Within DD-RSH-CAM, LuCa4B3O10 (space group Cm, No. 8) is found to have a calculated widest band gap in the vicinity of the Fermi level of 8.315 eV and a calculated HOMO-LUMO energy gap ΔEHL of 8.315 eV.

The point defect Re_{Mn} in orthorhombic Al6Mn (1 in 4) was studied in BEEF-vdW, where its DOS near EF (about ±0.4 eV) equals 0.327 states/eV per atom.

Within r2SCAN, the point defect Ge_{C} (next to 6 Ti) in TaTi3C2 (space group R-3m, No. 166) (1 in 8) is found to have a ΔE_sub of 3.66 eV.

Re substituting for Sn in Cu3Sn (space group P63/mmc) (1 in 6) was studied in HSE06, where its DOS near EF (about ±0.4 eV) equals 0.295 states/eV per atom.

Within v2-sregTM, the In2AuCa(110) surface (space group Cmcm, No. 63) (8.4 Å film) is found to have a vacuum work function of 3.15 eV.

The (100) surface of BaIrNiSi2 (space group I-4m2) (8.0 Å film) was studied in LDA, where its vacuum work function equals 3.44 eV.

Within rev-vdW-DF2, a sheet of GeSeTe (space group P3m1) (3 layers) (remark: doubtful) is found to have a vacuum work function of 5.28 eV.

A neutral Cu vacancy (site 2 of 7) in Cu14ZnGe (space group Amm2) (48-atom cell) was studied in HSE06, where its DOS near EF (about ±0.4 eV) equals 0.238 states/eV per atom.

Within r2SCAN, the Rh5Sc6Ge(001) surface (space group Immm, No. 71) (13.7 Å film) is found to have a DOS near EF (about ±0.2 eV) of 0.523 states/eV per atom.

the Cu5IrZr6(010) surface (space group Cmmm, No. 65) (20.4 Å film) was studied in r2SCAN+SOC, where its DOS near EF (about ±0.2 eV) equals 0.976 states/eV per atom.

the AlGaPtSc(010) surface (space group Cmc21, No. 36) (9.7 Å film) was studied in HSE06, where its vacuum work function equals 3.46 eV.

Within HSE12s+SOC, Al2YbGe2 (space group P-3m1, No. 164) is found to have a calculated bandgap energy of 0.00 eV.

The (10-10) surface of Mg6La2Ge3 (space group P-62m) (21.3 Å film) was studied in r2SCAN+SOC, where its DOS near EF (about ±0.2 eV) equals 0.279 states/eV per atom.

ReNb3Se8 (space group Cm, No. 8) was studied in PBEsol, where its calculated bandgap energy equals 0.00 eV.

Within r2SCAN+SOC, Ag substituting for Zn (site 3 of 3) in Ca2Zn4Ga3Si (space group P-4m2) (1 in 12) (remark: doubtful) is found to have a DOS near EF (about ±0.4 eV) of 0.288 states/eV per atom.

Within r2SCAN+SOC, Pt substituting for Au (site 3 of 4) in PdAu9Ag2 (space group P4/mmm) (1 in 36) is found to have a DOS near EF (about ±0.4 eV) of 0.293 states/eV per atom.

Within vdW-DF-cx, a vanadium-for-hafnium substitution in Hf3La2O9 (space group I23, No. 197) (1 in 6) is found to have a total spin moment per cell of 1 μ_B and a largest atomic spin magnetic moment of 0.844 μ_B.

BiAuAg2Ca4 (space group R-3m, No. 166) was studied in PET-OMat-S (machine-learned potential) (remark: doubtful: the cell and its end members may not have kept one structure), where its alloy formation enthalpy from the R-3m parent compounds Ca4Ag3Bi and Ca4Au3Bi equals -0.356 meV atom⁻¹.

Within rVV10, a neutral La interstitial in La2Te5 (space group Cmcm) (28-atom cell) (remark: doubtful: the cell, or its vacuum, may be too small for this result) is found to have a DOS near EF (about ±0.4 eV) of 0.318 states/eV per atom.

Al6IrCa (space group P4/mmm, No. 123) was studied in LDA (remark: doubtful: it includes the strain energy of another functional's geometry), where its ΔEf equals -0.43 eV per atom.

Sc2As (space group P4/nmm) was studied in SevenNet-0 (machine-learned potential), where its volume per atom equals 20.4 A^3/atom.

Within PBEsol, Cu2Au4Sr3 (space group C2/m, No. 12) is found to have a DOS near EF (about ±0.4 eV) of 0.388 states/eV per atom.

The point defect V_{Hf} (q = 0) (site 1 of 3) in ZrHf5C6 (space group P-3m1, No. 164) (36-atom cell) was studied in PBEsol, where its DOS near EF (about ±0.4 eV) equals 0.291 states/eV per atom.

Within rev-vdW-DF2, W3SeS5 (space group Cm, No. 8) is found to have a ΔEf of -0.90 eV per atom.

Within r2SCAN+SOC, the (100) surface of Ti2Pt (space group I4/mmm) (6.3 Å film) is found to have a vacuum work function of 3.61 eV.

Pd4La3Ca3 (space group C2, No. 5) was studied in PBEsol, where its DOS near EF (about ±0.4 eV) equals 0.755 states/eV per atom.

Within r2SCAN, the point defect V_{Mg} (q = 0) (site 1 of 3) in Cd3Mg3S5Se (space group Pm, No. 6) (24-atom cell) (remark: doubtful: the moment doesn't fit the electron count, so bands are partly filled on this k-mesh) is found to have a total spin moment per cell of 1.562 μ_B and a largest atomic spin magnetic moment of 0.408 μ_B.

Within r2SCAN, the point defect Cu_{Cd} (site 1 of 2) in Cd3MgTe4 (space group Amm2, No. 38) (1 in 12) is found to have a ΔE_sub of 1.61 eV.

InAg (space group P6/mmm, No. 191) was studied in r2SCAN, where its DOS near EF (about ±0.4 eV) equals 0.341 states/eV per atom.

Within HSE06, chalcopyrite copper gallium selenide is found to have a calculated widest band gap in the vicinity of the Fermi level of 1.392 eV and a calculated HOMO-LUMO energy gap ΔEHL of 1.392 eV. In experiments on it, the band gap is 1.67 eV (chalcopyrite).

the PtCoIr2(110) surface (space group P4mm, No. 99) (3.8 Å film) was studied in vdW-DF-C09 (remark: doubtful: it includes the strain energy of another functional's geometry), where its surface formation energy equals 3.50 J m⁻².

Within PBEsol, the (110) surface of SnGe2Te6 (space group C2/c) (8.7 Å film) is found to have a surface formation energy of 0.22 J m⁻².